DFT results

Within harmonic transition-state theory on rev-vdW-DF2, the reaction SiHN(CH3)2* → N(CH3)2* + SiH* on Sc/Si-terminated ScSi(010) (axes c < a < b) (remark: this method missed its lab check on barriers) is found to have a log10(k1/s⁻¹), forward step, T = 200 °C of 10.2, a log10(k1/s⁻¹), forward step, T = 300 °C of 10.8, a log10(k1/s⁻¹), forward step, T = 400 °C of 11.2 and a log10 kb (s⁻¹ per site, unit coverages) at 300 °C of 6.0.
Within LC-ωPBE-D3(BJ)/SMD//B3LYP-D4, aqueous-phase ClO⁻ oxidation of the Si-H bond, with Si(OSiH3)2(SiH3)-H as a cluster model of the native oxide of silicon (extra explicit H2O: 3, etchant: 1 mol/L, reaction type: multistep oxidation) (remark: this method missed its lab check; only the oxidant's O transfer was searched, and its Cl transfer may be much faster) is found to have a ΔG‡(25 °C, largest rise from reactants or any earlier minimum) of 86.8 kJ/mol and a log10 of the Eyring rate constant per bond (s⁻¹) at 25 °C and 1 M etchant of -2.4.